When substitutional manganese on the iron site in Hf2FeIr (Fm-3m, cubic) (substituted fraction x = 1/8) is calculated with GGA-PBEsol, the mean density of states in a window of roughly ±0.4 eV centred on EF is 0.540 states/eV per atom, the spin polarisation of the electronic states near the Fermi level is 40.05 %, the total spin moment ms of the cell is 6.511 μB and the largest on-site spin moment is 1.292 μB. We ran DFT-LDA on substitutional rhenium on the tantalum site in D022 TaAl3 (I4/mmm, tetragonal) (substituted fraction x = 1/9) and found that its mean density of states in a window of roughly ±0.4 eV centred on EF is 0.257 states/eV per atom. We ran GGA-PBEsol on SrY2Ni4Ga2 (C2/m, monoclinic) and found that its mean density of states in a window of roughly ±0.4 eV centred on EF is 0.664 states/eV per atom. We ran r²SCAN on substitutional aluminum on the arsenic site in BaTaRuAs2 (I-4m2, tetragonal) (substituted fraction x = 1/10) and found that its mean density of states in a window of roughly ±0.4 eV centred on EF is 0.419 states/eV per atom.